Calculated properties

rhombohedral ordered Rb0.5K0.5Br (R-3m) was studied in PBEsol, where its mean atomic volume equals 37.7 Å3/atom.
ZnSnBi2 (R3m) was studied in PBEsol, where its mean atomic volume equals 33.8 Å3/atom.
Within r2SCAN+D3(BJ), LaYGaIn (F-43m) is found to have a mean atomic volume of 26.3 Å3/atom.
tetragonal AlGa2Ni3 (P4/mmm) was studied in r2SCAN, where its mean atomic volume equals 11.8 Å3/atom.
rhombohedral tin sesquioxide (R-3) (biaxially strained by -1.2% in the (0001) plane) was studied in r2SCAN+rVV10, where its mean atomic volume equals 16.6 Å3/atom.
Within PBEsol, hexagonal AlHfTi6 (P-6m2) (biaxially strained by +1% in the (0001) plane) is found to have a mean atomic volume of 17.4 Å3/atom.
Within SCAN+rVV10, In2AlGa3P6 (P1) is found to have a mean atomic volume of 21.7 Å3/atom.
monoclinic As2GaInO8 (C2) was studied in MACE-MPA-0 (machine-learned potential), where its mean atomic volume equals 18.1 Å3/atom.
rhombohedral AgF6Na (R-3) (+2% [1-100] uniaxial strain) was studied in SevenNet-l3i5 (machine-learned potential), where its mean atomic volume equals 14.8 Å3/atom.
monoclinic ordered Sn0.1Si0.3Ge0.6 (Cm) was studied in GFN1-xTB (tight binding), where its mean atomic volume equals 24.3 Å3/atom.
monoclinic Hf2PtSSe3Te2 (Cm) was studied in BEEF-vdW, where its mean atomic volume equals 27.6 Å3/atom.
monoclinic CrRbSTe (Cm) was studied in HSE12, where its mean atomic volume equals 26.5 Å3/atom.
Within HSE06, tetragonal AgF5Rb2 (P4/mmm) is found to have a mean atomic volume of 20.8 Å3/atom.
Within HSE06, HfCuAl2 (P4/mmm) is found to have a mean atomic volume of 16.1 Å3/atom.
orthorhombic AuPt2Y2 (Immm) was studied in PET-OMat-S (machine-learned potential), where its mean atomic volume equals 21.5 Å3/atom.
Within vdW-DF3-opt2, NbMo3S2Se6 (P3m1) is found to have a mean atomic volume of 20.1 Å3/atom.